gaseous Zr(MeCp), name: (methylcyclopentadienyl)zirconium by ωB97M-V//ωB97X-D3(BJ) (remark: spin-contaminated) => Zr-centred 5s character of the orbital holding the additional electron in the structurally relaxed anion 74 %, portion of the geometry-optimised anion's extra-electron orbital falling outside the shells occupied in the free atoms 23 %, rms radius of the added electron's orbital at the anion equilibrium geometry 2.9 Å
gaseous ZrH2, name: zirconium dihydride by ωB97M-V//ωB97X-D3(BJ) => Zr-centred 5s character of the orbital holding the additional electron in the structurally relaxed anion 51 %, Zr-centred 4d character of the orbital holding the additional electron in the structurally relaxed anion 36 %, portion of the geometry-optimised anion's extra-electron orbital falling outside the shells occupied in the free atoms 12 %, rms radius of the added electron's orbital at the anion equilibrium geometry 2.5 Å
gaseous ZrMeCl, name: chloro(methyl)zirconium by ωB97M-V//ωB97X-D3(BJ) => Zr-centred 5s character of the orbital holding the additional electron in the structurally relaxed anion 60 %, Zr-centred 4d character of the orbital holding the additional electron in the structurally relaxed anion 31 %, portion of the geometry-optimised anion's extra-electron orbital falling outside the shells occupied in the free atoms 7 %, rms radius of the added electron's orbital at the anion equilibrium geometry 2.4 Å
gaseous Zr(NH2)(NMe2), name: amido(dimethylamido)zirconium by ωB97M-V//ωB97X-D3(BJ) => Zr-centred 5s character of the orbital holding the additional electron in the structurally relaxed anion 62 %, Zr-centred 4d character of the orbital holding the additional electron in the structurally relaxed anion 21 %, portion of the geometry-optimised anion's extra-electron orbital falling outside the shells occupied in the free atoms 13 %, rms radius of the added electron's orbital at the anion equilibrium geometry 2.8 Å